Computed values

ZnHf6N3 (space group P2_1/m, monoclinic) / r2SCAN+rVV10 / shear modulus: 96 GPa / Young's modulus: 243 GPa
HfSe5 (space group Cmcm) / r2SCAN+rVV10 / shear modulus: 15 GPa / Young's modulus: 40 GPa
HfTe3 (space group P21/m) / r2SCAN+D4 / shear modulus: 17 GPa / Young's modulus: 43 GPa
Ba2HfS4 (space group I4/mmm, tetragonal) / r2SCAN+rVV10 / shear modulus: 34 GPa / Young's modulus: 86 GPa
A15 trimolybdenum silicide / PBEsol / shear modulus: 139 GPa / Young's modulus: 356 GPa; vs experiment: Young's modulus 294.2 GPa (293 K)
Ni2Pd (space group I4_1/amd, tetragonal) / r2SCAN / shear modulus: 76 GPa / Young's modulus: 201 GPa
TaNiB (space group Cmcm, orthorhombic) / r2SCAN / shear modulus: 165 GPa / Young's modulus: 411 GPa
La3CoGe3 (space group C2/m, monoclinic) / r2SCAN / shear modulus: 37 GPa / Young's modulus: 93 GPa
L10 MnIr / r2SCAN / shear modulus: 151 GPa / Young's modulus: 369 GPa
SmTiGe (space group P4/nmm, tetragonal) / r2SCAN / shear modulus: 54 GPa / Young's modulus: 134 GPa
Co3Ga4(PO4)6 (space group P-1) / r2SCAN+U / shear modulus: 60 GPa / Young's modulus: 154 GPa
Ca2Pd3Sb4 (space group I4/mmm) / r2SCAN / shear modulus: 20 GPa / Young's modulus: 53 GPa
ordered LaIr3Ga1.875Al0.125 (space group Cmm2, orthorhombic) / r2SCAN / shear modulus: 92 GPa / Young's modulus: 235 GPa
CrMnB3 (space group Cmcm, orthorhombic) / r2SCAN / shear modulus: 178 GPa / Young's modulus: 407 GPa
ZnIn2SnN4 (space group I-42m, tetragonal) / r2SCAN / shear modulus: 61 GPa / Young's modulus: 159 GPa
Ti4MoN4 (space group I4/m, tetragonal) / r2SCAN / shear modulus: 177 GPa / Young's modulus: 436 GPa
SrCuO2 (space group Cmcm, orthorhombic) / r2SCAN+U / shear modulus: 48 GPa / Young's modulus: 125 GPa
Ca2MnTaO6 (space group P2_1/m, monoclinic) / r2SCAN+U / shear modulus: 85 GPa / Young's modulus: 217 GPa
KZnSb (space group P4/nmm, tetragonal) / r2SCAN+rVV10 / shear modulus: 14 GPa / Young's modulus: 36 GPa
ScCu3Al2 (space group P6_3/mmc, hexagonal) / r2SCAN / shear modulus: 68 GPa / Young's modulus: 170 GPa
Zr5CuIn3 (space group P-62m, hexagonal) / r2SCAN / shear modulus: 51 GPa / Young's modulus: 131 GPa
CuGePSe (space group R3m, rhombohedral) / r2SCAN / shear modulus: 35 GPa / Young's modulus: 91 GPa
SrRhPb (space group Pnma, orthorhombic) / r2SCAN / shear modulus: 20 GPa / Young's modulus: 56 GPa
Mg2ZrCu (space group P4/nmm, tetragonal) / r2SCAN / shear modulus: 42 GPa / Young's modulus: 101 GPa
NbWB2 (space group Amm2, orthorhombic) / r2SCAN / shear modulus: 208 GPa / Young's modulus: 511 GPa
La3Ga3Al2SnO14 (space group P321, trigonal) / r2SCAN / shear modulus: 50 GPa / Young's modulus: 135 GPa
Tm4PtGe3 (space group Pmm2, orthorhombic) / r2SCAN / shear modulus: 47 GPa / Young's modulus: 121 GPa
Y3In5O12 (space group Ia-3d, cubic) / r2SCAN / shear modulus: 57 GPa / Young's modulus: 152 GPa
BaCu8P4 (space group I4/m, tetragonal) / r2SCAN / shear modulus: 41 GPa / Young's modulus: 109 GPa
magnesium zirconium trioxide (space group R-3, rhombohedral) / r2SCAN+rVV10 / shear modulus: 78 GPa / Young's modulus: 201 GPa
LiCoAs (space group P4/nmm, tetragonal) / PBEsol / shear modulus: 37 GPa / Young's modulus: 94 GPa
Sc2OsIr (space group Fm-3m, cubic) / r2SCAN / shear modulus: 86 GPa / Young's modulus: 222 GPa